Crystal	Case	Method	Remark	Bond length N-C [Å]	Bond length N-Zr [Å]	Bond length N-Hf (to the surface) [Å]	Height above the adsorbate-free surface's top heavy atom [Å]
hydroxylated m-HfO₂(1̄11) with terminal and bridging OH coverages of 2.3 and 2.3 nm⁻²	N atom (in C6H18N3Zr; bonded to 2 C and Zr, and to Hf of the surface; one of 2 alike) of the adsorbed product of the step O-H* + Zr(NMe2)4 → O-Zr(NMe2)3* + HNMe2, areal coverage of 0.76 per square nanometer	r2SCAN+rVV10	the product may have lower forms	1.47	2.20	2.35	0.6